First-principles data

Formula & Method & Energy of segregation per defect [eV] & Grain boundary energy [J/m²] \\
\hline
Σ17(223) grain boundary in Cu with substitutional S at the loose site & LDA (VASP, on a learned potential's structure) & -0.297 & 0.625 \\